Simulation summary

| crystal | symmetry | case | method | remark | result |
|---|---|---|---|---|---|
| calcium aluminum nitride (Ca3AlN3) | P21/c | - | r²SCAN | - | highest principal lattice thermal conductivity (LTC) at room temperature from an r2SCAN phonon BTE calculation 3.59 W/(m·K) |
| KDySe4 | P4/nbm | (101) surface | r²SCAN+rVV10 | - | surface energy σ 0.61 J/m^2 |
| hafnium molybdenum antimonide (HfMoSb4) | Cm | - | Boltzmann equation in r²SCAN | without scattering by electrons | ratio of κL in the most conductive direction to that in the least conductive at room temperature (Boltzmann transport, r²SCAN) 1.12; smallest eigenvalue of the κL tensor at room temperature (r2SCAN-BTE) 7.04 W/(m·K); r2SCAN direction-averaged lattice thermal conductivity κL at room temperature 7.49 W/(m·K) |
| calcium lead telluride (CaPb3Te4) | Cmmm | - | r²SCAN+rVV10 | - | formation energy per atom -0.83 eV per atom |